First-principles data

| crystal | symmetry | theory | result |
|---|---|---|---|
| K4GdNp3O12 | C2/m | r2SCAN+U | mean atomic volume 16 A^3/atom |
| orthorhombic Rb4BrClF2 | Imma, orthorhombic | r2SCAN+rVV10 | effective hole mass parallel to a 1.2 m0 |
| monoclinic AlSBr | C2/m, monoclinic | r2SCAN meta-GGA | r2SCAN gap without SOC 3.71 eV |
| La3MnAlS7 | P63 | r2SCAN meta-GGA | average net Bader charge per La atom 1.96 e; average net Bader charge per Mn atom 1.21 e; average net Bader charge per Al atom 2.35 e; average net Bader charge per S atom -1.35 e |
| trigonal LaRuSbO6 | P312, trigonal | r2SCAN meta-GGA | electron effective mass for density of states calculations 7.9 m0; effective density of states in the conduction band at 300 K 5.5e+20 per cm³; splitting between the lowest CB and the next like-spin CB 0.17 eV; hole mass 3.6 m0; mh* (DOS) 5.9 m0; valence-band effective DOS at 300 K 3.6e+20 per cm³ |
| monoclinic KCeBr3 | C2/m, monoclinic | r2SCAN+U | principal EFG component Vzz at the K site -0.24 ×10²¹ V/m²; K-site field-gradient asymmetry parameter 0.36; size of the K NMR quadrupolar coupling CQ 0.356 MHz; highest zero-field quadrupole resonance frequency of the K nuclei 0.182 MHz |
| monoclinic ethanenitrile | P21/c, monoclinic | r2SCAN+rVV10 | calculated smallest valence-to-conduction band separation at the same k-point 7.13 eV |
| tetragonal FePt5As | P4/mmm, tetragonal | r2SCAN meta-GGA | minimum platinum–arsenic bond distance d_min 2.54 Å; minimum iron–platinum bond distance d_min 2.76 Å; Pt–Pt nearest-neighbor distance 2.76 Å |
| tetragonal NaLiCoBr4 | I-4, tetragonal | r2SCAN+U+rVV10 | calculated smallest valence-to-conduction band separation at the same k-point 3.43 eV |
| rhombohedral CaPd3V4O12 | R-3, rhombohedral | r2SCAN+U | L* 58; redness (a*) -2; b* (CIELAB color) 1; C* 3 |
| tetragonal ScNiAs2 | P4/nmm, tetragonal | r2SCAN meta-GGA | minimum nickel–arsenic bond distance d_min 2.35 Å; As–As nearest-neighbor distance 2.70 Å; minimum scandium–arsenic bond distance d_min 2.86 Å |
| cubic Hf2CoRh | Fm-3m, cubic | r2SCAN meta-GGA | magnetic moment 0.0 μB per atom |